DFT results

amorphous indium gallium zinc oxide with an atomic ratio of In:Ga:Zn = 10:1:1, O atom (of a hydroxyl; neighbours Zn at 1.93 Å (which has 5 O), In at 2.08 Å (6 O); H at 0.996 Å; 1.0 Å from the defect) at interstitial H (charge +1; as a hydroxyl; nearest metals In at 2.6 Å, In at 2.6 Å, Zn at 2.7 Å, In at 2.8 Å and In at 3.3 Å) by HSE06 ΔSCF on r2SCAN geometries (remark: a learned potential made the glass; without the cell's charged background, about 0.2 eV higher per unit of positive charge) => O 1s core-level shift (CLS) from the mean O binding energy in the pristine film 0.87 eV
(2×1) Si(001) with H termination everywhere else, band of the Si-H stretch of SiH3 bonded to Si (mixed with the Si-H stretch of SiH3 bonded to C; one mode per cell) at the reacting site after the step Si2H6(g) → SiH3* + SiH3* (at the two atoms of one dimer (bare Si and bare C)), lateral cell size 2.4 nm² by rev-vdW-DF2 (remark: the product may have lower forms) => ν̃_harm 2135 cm⁻¹
reaction Ti(N(CH3)2)2Cl2* → Ti(N(CH3)2)2Cl* + Cl* on Al-terminated γ-TiAl(110) precovered with 3.7 CH3CH(CH2)CH3 per nm², simulation cell of 1.37 nm² in the surface plane by rev-vdW-DF2 (remark: this method missed its lab check on clean surfaces' barriers; the surface itself rearranges; the layer rearranges into a higher form than its reference, and a lower one may exist; may include a further rebuilding of the surface; getting through the layer probably has a higher barrier; it binds differently on the clean surface) => change in transition-state energy from the clean surface, with both energies relative to the gas 3.05 eV
bare Au(111), ordered monolayer of the carboxylic acid C13H10O2 (R-COOH → RCOO* + ½ H2, R = biphenyl-4-yl) by rev-vdW-DF2 (remark: not checked against measurements; without the herringbone reconstruction; a small difference, which magnifies errors) => differential reaction energy per molecule from 3.43 to 3.92 molecules/nm² (negative = favorable) -0.4 eV, differential reaction energy per molecule from 3.92 to 4.58 molecules/nm² (negative = favorable) -1.2 eV
Ge_Zr substitutional defect in amorphous ZrB2, site-averaged by PBEsol on r2SCAN geometries (remark: not checked against measurements; a learned potential made the glass) => substitutional formation energy referenced to bulk Ge and bulk Zr 3.09 eV
amorphous In-Zn oxide (In:Zn = 1:5), O atom (bonded to 1 In and 3 Zn; 2.94 Å from the defect) at interstitial H (charge -1; as H on metal; nearest metals Zn at 1.7 Å, In at 1.9 Å, Zn at 2.7 Å, Zn at 2.8 Å and Zn at 3.0 Å) by LAK on r2SCAN geometries (remark: such values missed their lab check; a learned potential made the glass; usually not the lowest form at this charge; includes a lasting rearrangement of the glass; the sign means little, as η is near 1) => NQCC C_Q for ¹⁷O 1.48 MHz
bare Pt(111) slab, surface Pt atom (bonded to 9 Pt, and to O of the adsorbate; 0.1 Å above the adsorbate-free surface's top heavy atom) beside the adsorbed product of the step AlMe2(OiPr) → AlMe(OiPr)* + Me*, adsorbed at an areal density of 0.94/nm² by RPBE ΔSCF on r2SCAN+rVV10 geometries (remark: its lab check passed, but had no case like this; the program warned about the relaxation's electronic state; the product may have lower forms) => EB(Pt 4f7/2) (EF = 0, calibrated to one experimental line) 71.05 eV, ΔBE(Pt 4f7/2) vs. the substrate peak -0.01 eV
Ga_Hf point defect close to the interface of amorphous HfO2 on amorphous InGaZn4O7, 1.2 Å deep in the a-HfO2 layer measured from interface 2, bonded to 6 O by HSE06 (remark: one site in one model; shallow levels aren't counted) => equilibrium charge state for EF = E_VBM of a-InGaZn4O7 1 e, thermodynamically stable charge state for EF at the a-InGaZn4O7 CBM -1 e
amorphous indium gallium zinc oxide with an atomic ratio of In:Ga:Zn = 3:1:2, O atom (bonded to 1 In and 2 Ga; 4.00 Å from the defect) at an O vacancy (charge 0; the missing O was bonded to 3 In; nearest metals In at 1.9 Å, In at 1.9 Å, In at 2.3 Å, Zn at 3.5 Å and Zn at 3.5 Å) by r²SCAN (remark: not checked against measurements; a learned potential made the glass; with the core hole its sign may differ) => initial-state O 1s core-level binding energy shift relative to the O average in the defect-free film 0.70 eV, initial-state contribution to the O 1s binding energy shift, referenced to the same atom with no defect present -0.04 eV
β-Si3N4(0001) with surface densities of 6.0 nm⁻² for NH2 and 6.0 nm⁻² for NH, band of the symmetric N-H stretch of NH2 bonded to Si (one mode per cell) at the reacting site after the step Ru(dmbd)(CO)3 → Ru(dmbd)(CO)2* + CO (dmbd = 2,3-dimethylbutadiene), lateral cell size 1.5 nm² by r2SCAN+rVV10 (remark: such values missed their lab check in r2SCAN+rVV10; the product may have lower forms) => ν̃_harm 3475 cm⁻¹, Morse estimate of the anharmonic vibrational wave number 3317 cm⁻¹, harmonic frequency ω of the deuterated analog (D for H) 2513 cm⁻¹
Al7BN8 [Cm, #8], Fe-on-Al substitution, atomically ordered alloy, substitution at the 4b Wyckoff site, 4 neighbouring N atoms, average site–N distance 1.90 Å by DD-RSH-CAM (remark: a charge may not be stable; the carriers may be the host's own; this method missed its lab check) => minimum stable charge q_min -2 e
MoSi2 [I4/mmm, #139], Hf-on-Si substitution, rich limits from the elemental reference phases or the onset of spontaneous vacancy formation, neglecting secondary compound phases by RPBE on r2SCAN geometries (remark: not checked against measurements; may not be converged with the cell's size) => solution energy of Hf under Mo-rich conditions, relative to bulk Hf 1.01 eV, solution energy of Hf under Si-rich conditions, relative to bulk Hf 1.70 eV
gadolinium–titanium co-doped tetragonal Hf0.5Zr0.5O2 (P42/nmc), on 6.25% and 3.12% of cation sites respectively, with 1.56% of O sites vacant as compensation, zero pressure, one Zr15Hf14Gd2TiO63 SQS by r2SCAN+rVV10 (remark: not checked against measurements) => Hill average of the bulk modulus, KH 201 GPa, polycrystalline shear modulus in the Hill approximation 66 GPa
4H-SiC [P63mc], Mg on Si's site next to Mg on Si's site, 4H polytype, charge -1, spin 3/2, on the hexagonal site of Si and the quasi-cubic site of Si, about C1 symmetry, nucleus: C with 3 Si at 1.85 to 1.87 Å and 1 Mg at 2.17 Å, 3.52 Å from the atom with the most spin by HSE06 => ¹³C hyperfine tensor eigenvalue with the smallest absolute value -1.74 MHz, ¹³C hyperfine tensor eigenvalue with the second-largest absolute value -1.96 MHz, largest-magnitude principal component of the carbon-13 HFC tensor 50.3 MHz, core-polarization contribution to the ¹³C isotropic hyperfine coupling constant -20.1 MHz
bare Ta(110) slab, Si atom (in SiH3; bonded to 3 H, and to 3 Ta of the surface) of the adsorbed product of the step SiH4 → SiH3* + H*, adsorbed at an areal density of 0.81/nm² by r2SCAN ΔSCF on r2SCAN+rVV10 geometries (remark: not checked against measurements; the product may have lower forms) => Si 2p3/2 BE shift from Si with 4 bonded H neighbors in SiH4 vapor (WF of the adsorbate-free surface added) -2.80 eV, Si 2p3/2 binding-energy shift excluding final-state relaxation, with the pre-adsorption surface work function added (reference: Si bonded to 4 H in gas-phase SiH4) 0.97 eV, final-state (FS) term of the Si 2p3/2 CLS (ref. Si bound to 4 H in SiH4 gas, adsorbate-free surface WF added) -3.77 eV
amorphous InGaZnO4 with a low mass density of 5.24 g cm⁻³, O atom (of a hydroxyl; neighbours Ga at 1.93 Å (which has 4 O), In at 2.36 Å (6 O), Zn at 2.44 Å (5 O); H at 0.967 Å; 0.97 Å from the defect) at interstitial H (charge +1; as a hydroxyl; nearest metals Ga at 2.5 Å, Zn at 2.7 Å, In at 2.9 Å, Ga at 3.0 Å and In at 3.0 Å), 1 eV broadening, energies calibrated against the measured ZnO peak by r2SCAN with half a core hole (remark: not checked against measurements; a learned potential made the glass) => O K-edge absorption cross section at the 1st of 3 peaks 1.00 Mb, cross section at the 2nd of 3 maxima in the O K-edge NEXAFS 1.30 Mb, O K-edge XAS peak height (absolute cross section, 3rd of 3 peaks) 0.93 Mb
homogeneous gas-phase protolytic reaction between RuCl4 and N2H4 producing Ru(NH2NH)Cl3 and HCl by transition-state theory with Eckart tunneling on PBE0-D3(BJ)//ωB97X-D3(BJ) (remark: the same calculation in ωB97M-V missed its lab check on rates; in ωB97M-V at 300 °C it's limited by collisions, so only an upper bound; a ground state's spin is unsure; needs a change of spin, so may be far slower; overstated, as the saddle lies below the reactants) => log10 k (k in cm³ molecule⁻¹ s⁻¹, 100 °C, triplet path, high-pressure limit) -9.4, log10 k (k in cm³ molecule⁻¹ s⁻¹, 200 °C, triplet path, high-pressure limit) -9.3, log10 k (k in cm³ molecule⁻¹ s⁻¹, 300 °C, triplet path, high-pressure limit) -9.3, log10 k (k in cm³ molecule⁻¹ s⁻¹, 400 °C, triplet path, high-pressure limit) -9.3
reaction Ir(EtCp)(chd)* + H* → Ir(chd)* + EtCpH* on Ir(211), EtCpH: 1-ethylcyclopentadiene, chd: 1,3-cyclohexadiene by optB88-vdW//rev-vdW-DF2 (remark: the same calculation in rev-vdW-DF2 missed its lab check; an adsorbate's ring lies on the surface, and has nearly left its metal; close to its periodic image, so may depend on the cell's size; a lower path, on which other bonds change too, may exist; a much lower path may exist; only an estimate, as no saddle converged) => activation energy Ea (reference: reactants adsorbed separately) 2.10 eV
gas-phase dissociative electron attachment e⁻ + Zr(tBu)(OMe)3 → Zr(tBu)(OMe)2⁻ + OCH3 by B2GP-PLYP-D3(BJ)//ωB97X-D3(BJ) (remark: not checked against measurements) => Eth (thermochemical, 0 K) 4.87 eV
rearranged hydroxylated (OH-terminated) hexagonal La2O3(0001) surface at an adsorbed HCl coverage of 3.3 nm⁻², lateral cell area of 1.20 nm² by r2SCAN+rVV10 (remark: a rebuilt layer, which a real surface needn't reach; from a provisional projection) => back-bond strength as mean ICOHP before modification, O–La bonds that stay intact at surface O bonding to 1 added H -3.77 eV
amorphous In-Ga oxide (In:Ga = 2:1), O atom (bonded to 3 In; 3.49 Å from the defect) at an O vacancy (charge 0; the missing O was bonded to 2 In and 1 Ga; nearest metals In at 1.9 Å, In at 2.1 Å, Ga at 2.2 Å, In at 3.6 Å and In at 3.6 Å) by HSE06 on r2SCAN geometries (remark: such values missed their lab check; a learned potential made the glass; it may ionize in a larger cell) => NQCC C_Q for ¹⁷O 6.21 MHz
clean wurtzite ZnO(10-10), Cl atom (in Cl3Si; bonded to Si; Cl-Si 2.02 Å; one of 2 alike) of the adsorbed product of the step Si2Cl6 → SiCl3* + SiCl3* (SiCl3 = trichlorosilyl), adsorbed at an areal density of 0.75/nm² by PBEsol ΔSCF on r2SCAN+rVV10 geometries (remark: not checked against measurements; the product may have lower forms) => Cl 2p3/2 binding energy shift relative to Cl bonded to Si in gas-phase Si2Cl6 -1.04 eV
hydroxylated m-HfO2(-111) (2.3 terminal OH and 2.3 μ-OH per nm²), band of the Hf-O stretch of O bonded to Hf and Mo (mixed with the antisymmetric Hf-O stretch of O bonded to three Hf and Mo; the higher in wavenumber of 2 such; 2 modes per cell) at the reacting site after the step O-H* + O-MoO2Cl* → (O)2MoO2* + HCl (earlier: MoO2Cl2 binds at O-H and loses Cl as HCl), lateral cell size 1.3 nm² by PBEsol (remark: not checked against measurements; other bonds also changed, which the equation doesn't show; the product may have lower forms; less sure, as it couples to atoms that were held) => out-of-plane IR intensity per cell 17 km/mol
AlRh [Pm-3m, #221], Ge-on-Rh substitution, rich limits from the elemental reference phases or the onset of spontaneous vacancy formation, neglecting secondary compound phases by r²SCAN (remark: not checked against measurements) => solution energy of Ge under Rh-rich conditions, relative to bulk Ge 3.83 eV, solution energy of Ge under Al-rich conditions, relative to bulk Ge 2.05 eV